Simulation summary

Formula; System; Method; Remark; E_B(Zn 2p) − ⟨E_B(Zn 2p, defect-free film)⟩ [eV]
InGaZnO4 in the amorphous state; "Zn atom (with a share of the trapped electrons; neighbours O at 2.01 and 2.12 Å; nearest metal Zn at 2.44 Å; 1.78 Å from the defect) at an O vacancy (charge 0; the missing O was bonded to 1 Ga and 2 Zn; nearest metals Zn at 1.8 Å, Zn at 2.4 Å, Ga at 3.5 Å, Zn at 3.6 Å and Zn at 3.6 Å)"; HSE06 ΔSCF on r2SCAN geometries; "not checked against measurements; a learned potential made the glass; it may ionize in a larger cell; includes a lasting rearrangement of the glass"; -0.23